Computed values

- isolated neutral Tc–W atom pair, lowest-lying electronic state obtained: scalar-relativistic r2SCAN ΔE from the lowest to the next-lowest electronic configuration found at R = 1.4 Å 0.52 eV, ΔE from the lowest to the next-lowest electronic configuration found at R = 1.5 Å 0.49 eV, ΔE from the lowest to the next-lowest electronic configuration found at R = 1.6 Å 0.30 eV, ΔE from the lowest to the next-lowest electronic configuration found at R = 1.8 Å 0.09 eV, ΔE from the lowest to the next-lowest electronic configuration found at R = 2 Å 0.03 eV
- isolated neutral Ge–Y atom pair, lowest-lying electronic state obtained: scalar-relativistic r2SCAN ΔE from the lowest to the next-lowest electronic configuration found at R = 0.9 Å 0.70 eV, ΔE from the lowest to the next-lowest electronic configuration found at R = 1.1 Å 0.76 eV, ΔE from the lowest to the next-lowest electronic configuration found at R = 1.2 Å 0.25 eV, ΔE from the lowest to the next-lowest electronic configuration found at R = 1.3 Å 0.18 eV, ΔE from the lowest to the next-lowest electronic configuration found at R = 1.4 Å 0.53 eV, ΔE from the lowest to the next-lowest electronic configuration found at R = 1.5 Å 0.80 eV
- an isolated pair of neutral H and Ir atoms, lowest electronic state found: scalar-relativistic r2SCAN ΔE from the lowest to the next-lowest electronic configuration found at R = 1.3 Å 0.29 eV
- isolated neutral Ca–Cu atom pair, lowest-lying electronic state obtained: scalar-relativistic r2SCAN ΔE from the lowest to the next-lowest electronic configuration found at R = 0.4 Å 0.01 eV, ΔE from the lowest to the next-lowest electronic configuration found at R = 0.45 Å 0.73 eV, ΔE from the lowest to the next-lowest electronic configuration found at R = 0.8 Å 0.98 eV, ΔE from the lowest to the next-lowest electronic configuration found at R = 0.9 Å 0.90 eV, ΔE from the lowest to the next-lowest electronic configuration found at R = 1 Å 0.79 eV, ΔE from the lowest to the next-lowest electronic configuration found at R = 1.1 Å 0.65 eV
- isolated neutral Ar–Xe atom pair, lowest-lying electronic state obtained: scalar-relativistic r2SCAN ΔE from the lowest to the next-lowest electronic configuration found at R = 1.1 Å 0.57 eV, ΔE from the lowest to the next-lowest electronic configuration found at R = 1.2 Å 0.58 eV, ΔE from the lowest to the next-lowest electronic configuration found at R = 1.3 Å 0.07 eV, ΔE from the lowest to the next-lowest electronic configuration found at R = 1.4 Å 0.70 eV, ΔE from the lowest to the next-lowest electronic configuration found at R = 1.5 Å 0.91 eV, ΔE from the lowest to the next-lowest electronic configuration found at R = 1.6 Å 0.95 eV
- isolated neutral Mg–Co atom pair, lowest-lying electronic state obtained: scalar-relativistic r2SCAN ΔE from the lowest to the next-lowest electronic configuration found at R = 0.7 Å 0.50 eV, ΔE from the lowest to the next-lowest electronic configuration found at R = 0.8 Å 0.50 eV, ΔE from the lowest to the next-lowest electronic configuration found at R = 0.9 Å 0.60 eV, ΔE from the lowest to the next-lowest electronic configuration found at R = 1 Å 0.82 eV, ΔE from the lowest to the next-lowest electronic configuration found at R = 1.2 Å 0.63 eV, ΔE from the lowest to the next-lowest electronic configuration found at R = 1.3 Å 0.05 eV
- isolated neutral Ca–Nb atom pair, lowest-lying electronic state obtained: scalar-relativistic r2SCAN ΔE from the lowest to the next-lowest electronic configuration found at R = 1.1 Å 0.53 eV, ΔE from the lowest to the next-lowest electronic configuration found at R = 1.2 Å 0.44 eV, ΔE from the lowest to the next-lowest electronic configuration found at R = 1.4 Å 0.30 eV, ΔE from the lowest to the next-lowest electronic configuration found at R = 1.5 Å 0.42 eV, ΔE from the lowest to the next-lowest electronic configuration found at R = 1.6 Å 0.21 eV, ΔE from the lowest to the next-lowest electronic configuration found at R = 1.8 Å 0.03 eV
- an isolated pair of neutral H and Ru atoms, lowest electronic state found: scalar-relativistic r2SCAN ΔE from the lowest to the next-lowest electronic configuration found at R = 0.6 Å 0.82 eV, ΔE from the lowest to the next-lowest electronic configuration found at R = 0.7 Å 0.81 eV, ΔE from the lowest to the next-lowest electronic configuration found at R = 0.8 Å 0.74 eV, ΔE from the lowest to the next-lowest electronic configuration found at R = 0.9 Å 0.64 eV, ΔE from the lowest to the next-lowest electronic configuration found at R = 1 Å 0.54 eV, ΔE from the lowest to the next-lowest electronic configuration found at R = 1.1 Å 0.44 eV
- isolated neutral Ne–Ag atom pair, lowest-lying electronic state obtained: scalar-relativistic r2SCAN ΔE from the lowest to the next-lowest electronic configuration found at R = 0.2 Å 0.39 eV, ΔE from the lowest to the next-lowest electronic configuration found at R = 0.25 Å 0.49 eV, ΔE from the lowest to the next-lowest electronic configuration found at R = 0.3 Å 0.36 eV, ΔE from the lowest to the next-lowest electronic configuration found at R = 0.35 Å 0.14 eV, ΔE from the lowest to the next-lowest electronic configuration found at R = 0.4 Å 0.80 eV, ΔE from the lowest to the next-lowest electronic configuration found at R = 0.45 Å 0.27 eV
- isolated neutral Ba–Lu atom pair, lowest-lying electronic state obtained: scalar-relativistic r2SCAN ΔE from the lowest to the next-lowest electronic configuration found at R = 1.3 Å 0.16 eV, ΔE from the lowest to the next-lowest electronic configuration found at R = 1.4 Å 0.16 eV, ΔE from the lowest to the next-lowest electronic configuration found at R = 1.5 Å 0.02 eV, ΔE from the lowest to the next-lowest electronic configuration found at R = 1.6 Å 0.23 eV, ΔE from the lowest to the next-lowest electronic configuration found at R = 1.8 Å 0.62 eV, ΔE from the lowest to the next-lowest electronic configuration found at R = 2 Å 0.31 eV
- isolated neutral O–Sr atom pair, lowest-lying electronic state obtained: scalar-relativistic r2SCAN ΔE from the lowest to the next-lowest electronic configuration found at R = 0.6 Å 0.14 eV, ΔE from the lowest to the next-lowest electronic configuration found at R = 0.7 Å 0.62 eV
- an isolated pair of neutral Mo and W atoms, lowest electronic state found: scalar-relativistic r2SCAN ΔE from the lowest to the next-lowest electronic configuration found at R = 1.5 Å 0.81 eV
- isolated neutral Al–Cs atom pair, lowest-lying electronic state obtained: scalar-relativistic r2SCAN ΔE from the lowest to the next-lowest electronic configuration found at R = 0.6 Å 0.30 eV, ΔE from the lowest to the next-lowest electronic configuration found at R = 0.7 Å 0.03 eV, ΔE from the lowest to the next-lowest electronic configuration found at R = 0.8 Å 0.03 eV, ΔE from the lowest to the next-lowest electronic configuration found at R = 0.9 Å 0.16 eV, ΔE from the lowest to the next-lowest electronic configuration found at R = 1 Å 0.03 eV, ΔE from the lowest to the next-lowest electronic configuration found at R = 1.1 Å 0.27 eV
- isolated neutral Ti–Y atom pair, lowest-lying electronic state obtained: scalar-relativistic r2SCAN ΔE from the lowest to the next-lowest electronic configuration found at R = 0.25 Å 0.08 eV, ΔE from the lowest to the next-lowest electronic configuration found at R = 0.3 Å 0.01 eV, ΔE from the lowest to the next-lowest electronic configuration found at R = 0.35 Å 0.18 eV, ΔE from the lowest to the next-lowest electronic configuration found at R = 0.4 Å 0.84 eV, ΔE from the lowest to the next-lowest electronic configuration found at R = 0.45 Å 0.92 eV, ΔE from the lowest to the next-lowest electronic configuration found at R = 0.5 Å 0.14 eV
- isolated neutral Ni–Mo atom pair, lowest-lying electronic state obtained: scalar-relativistic r2SCAN ΔE from the lowest to the next-lowest electronic configuration found at R = 0.9 Å 0.80 eV, ΔE from the lowest to the next-lowest electronic configuration found at R = 1 Å 0.51 eV, ΔE from the lowest to the next-lowest electronic configuration found at R = 1.1 Å 0.31 eV, ΔE from the lowest to the next-lowest electronic configuration found at R = 1.2 Å 0.25 eV, ΔE from the lowest to the next-lowest electronic configuration found at R = 1.3 Å 0.34 eV, ΔE from the lowest to the next-lowest electronic configuration found at R = 1.4 Å 0.44 eV
- isolated neutral Na–Cd atom pair, lowest-lying electronic state obtained: scalar-relativistic r2SCAN ΔE from the lowest to the next-lowest electronic configuration found at R = 2.8 Å 0.99 eV